formula & space group & system & method & remark & result \\
\hline
cubic Co7 Mn1 & #225 & - & RPA@PBEsol & doubtful: it includes the strain energy of another functional's geometry & formation energy from the elements 0.0 eV/atom \\
hexagonal Mo1 N2 Zn1 & #194 & - & PBEsol & doubtful: the gap is so narrow that the bands may be inverted & effective mass of electrons 0.50 mₑ \\
tetragonal Fe1 Hf4 & #87 & under an applied pressure of 6 GPa & LDA (VWN) & - & total magnetic moment per atom 0.0 Bohr magnetons per atom \\
hexagonal Mo3 Ru5 & #187 & - & PBEsol & - & lowest zone-centre optic mode frequency (negative when imaginary) 58.74 cm^-1; ρ$_{ph}$(300 K) in the ab plane 16.10 uOhm cm; c-axis electron-phonon resistivity at 300 K 31.98 uOhm cm; electron-phonon coupling constant λ 0.711; conduction-electron mean free path at 300 K 4.212 nm \\